Q: What does PBEsol give for VMnC (space group I-4m2)?
A: The lattice parameter a is 3.922 Å, the unit-cell edge length c is 7.722 Å, the volumetric mass density is 6.591 g/cm^3, the mean NN distance is 1.907 Å and the minimum interatomic distance is 1.871 Å.

Q: What does PBEsol give for As substituting for S in SrCu2S2 (space group I4/mmm) (1 in 10)?
A: The substitution energy is 1.7 eV.

Task: estimate the PBE result for a two-dimensional structure of TaRhS4.
Answer: electron affinity (EA) 5.4 eV

Q: What does PET-OMat-S (machine-learned potential) give for the ZrTiO4(001) surface (space group P2/c) (7.7 Å thick film)?
A: The surface formation energy is 1.0 J/m2.

Task: estimate the PBEsol result for the NiSi(100) surface (space group Pmmn) (13.3 Å thick film).
Answer: surface formation energy 1.8 J/m2

Q: What does PBE0 give for the rutile MgF2(110) surface (space group P42/mnm) (9.8 Å thick film)?
A: The calculated smallest valence-to-conduction band gap at the same k-point is 8.844 eV.
In the lab, bulk MgF2 (P42/mnm) shows a band gap of 12.0 eV.

Task: estimate the revPBE+D3(BJ) result for a sheet of In4TeSe2S (remark: doubtful).
Answer: ionization potential (IP) 5.6 eV

Task: estimate the r2SCAN result for a neutral missing oxygen atom (Va_O) (site 2 of 3) in ZnV2O6 (space group C2) (36-atom supercell, referenced to the pure elements) (remark: doubtful: it includes the strain energy of another functional's geometry).
Answer: E_form 3.8 eV

Q: What does EAM (force field) give for NiCuAl3 (space group P3m1)?
A: The volume is 16 Å³ per atom.

Q: What does PBEsol give for a (100)-oriented film of Mg3Zn2O5 (~13 Å slab cut parallel to {211} of the cubic parent structure, with Sn occupying the outermost Zn sites)?
A: The ionization potential (IP) is 5.0 eV.

Q: What does HSE06@PBE give for a two-dimensional structure of NaLiNb2Br12 (space group Pc) (2 layers thick) (remark: doubtful)?
A: The electron affinity (EA) is 4.6 eV.

Q: What does HSEsol give for the B1 NaCl(110) surface (21.8 Å thick film)?
A: The calculated smallest valence-to-conduction band gap at the same k-point is 5.692 eV.
In the lab, bulk NaCl (NaCl type, Fm-3m) shows a band gap of 8.5 eV.

Task: estimate the PBE+D3(BJ) result for Hf2ZrS4TeSe (space group Cm).
Answer: average distance from Se to its 3 nearest neighbors 2.678 Å and average distance from Te to its 3 nearest neighbors 2.878 Å

Q: What does PBE give for Ba3CaF4Cl4 (space group I4mm)?
A: The average high-frequency dielectric constant is 2.915, the isotropically averaged refractive index n(λ → ∞) is 1.707 and the linear birefringence (e-ray index minus o-ray index) is -0.024.

Task: estimate the LDA result for a neutral missing oxygen atom (v_O) (next to 1 Ir and 2 Ti) in TiIrO4 (space group Cmmm) (24 atoms per supercell).
Answer: density of states N(E) averaged over approximately EF ± 0.4 eV 0.432 states/eV per atom

Q: What does r2SCAN give for a neutral missing mercury atom (v_Hg) in ZnHgSTe (space group P3m1) (36 atoms per supercell)?
A: The mean outward relaxation of the nearest neighbours around the defect is -0.137 Å and the maximum host-atom displacement is 0.253 Å.

Q: What does PBEsol give for the CoNi2Cu2(110) surface (space group I4/mmm) (6.9 Å thick film)?
A: The surface formation energy is 2.3 J/m2.

Task: estimate the PET-OMAD-S (machine-learned potential) result for TaNbN2 (space group P-6m2).
Answer: formation energy per atom -1.4 eV atom⁻¹

Q: What does PBEsol give for the TaNb3S8(100) surface (space group Cmmm) (12.7 Å thick film)?
A: The density of states N(E) averaged over approximately EF ± 0.2 eV is 0.555 states/eV per atom.

Q: What does PBE give for the VNbO4(100) surface (space group I-4m2) (7.7 Å thick film)?
A: The density of states N(E) averaged over approximately EF ± 0.2 eV is 0.489 states/eV per atom, the spin polarization near the Fermi level is 89.30 % and the highest spin magnetic moment among all atomic sites is 1.765 μ_B.

Task: estimate the r2SCAN+D3(BJ) result for 2H-SnS2 (space group P-3m1).
Answer: calculated VBM–CBM gap 1.8 eV
Experimentally, it has a band gap of 2.22 eV (single crystal, n-type, grown by chlorine vapor transport).

Q: What does r2SCAN+rVV10 give for AlN (space group P-6m2)?
A: The G_Hill is 53.76 GPa, the Young's modulus E in the Hill approximation is 138.7 GPa, the elastic stiffness constant C11 is 439.9 GPa, the elastic stiffness constant C12 is 297.0 GPa, the elastic stiffness constant C13 is 33.25 GPa and the elastic stiffness constant C33 is 37.66 GPa.
In experiments on AlN (P63mc), the shear modulus is 131 GPa (ceramic, average over several tests, plate impact tests) and the Young's modulus is 350 GPa (typical value).

Q: What does PBE give for a substitutional indium impurity at the zinc site (In_Zn) in Mg3ZnO4 (space group Pm-3m) (1 out of 4)?
A: The lattice parameter a is 4.333 Å, the ⟨d⟩ from the doped site to its 6 NNs is 2.226 Å and the ΔV_atom/V_atom is 4.337 %.

Q: What does r2SCAN give for the zinc-blende AlAs(110) surface (space group F-43m) (18.2 Å thick film) (remark: doubtful: it includes the strain energy of another functional's geometry)?
A: The surface formation energy is 0.9 J/m2.